- Ca3Co2O7 (space group Cmc21): r2SCAN bulk modulus 158 GPa
- tetragonal InScS<sub>3</sub> (space group I4<sub>1</sub>/amd): r2SCANh theoretical minimum direct energy gap 2.49 eV, theoretical E<sub>g</sub>^SOC 2.46 eV, density 3.648 g/cm^3, formation energy with respect to competing phases 26 meV atom⁻¹
- hexagonal GaTi<sub>5</sub>Sb<sub>3</sub> (space group P6<sub>3</sub>/mcm): r2SCAN density 6.98 g/cm^3, formation energy with respect to competing phases -36 meV atom⁻¹, atomisation energy per atom 4.39 eV per atom, density of states at the Fermi level 0.53 per eV per atom
- tetragonal Al<sub>2</sub>MgSiN<sub>4</sub>(102) surface (space group I-42m): r2SCAN ionization potential 5.2 eV
- trigonal TaTiTe<sub>4</sub> (space group P-3m1): r2SCAN+rVV10 bulk modulus 33 GPa
- orthorhombic FeMn<sub>3</sub>Sc<sub>2</sub> (space group Cmcm): r2SCAN shear modulus μ 60 GPa, Young's modulus E 142 GPa
- hexagonal Ir<sub>3</sub>Zr<sub>5</sub> (space group P6<sub>3</sub>/mcm): r2SCAN formation enthalpy -0.8 eV per atom
- Ag3PTe4 (space group Pmn21): r2SCAN+rVV10 bulk modulus 41 GPa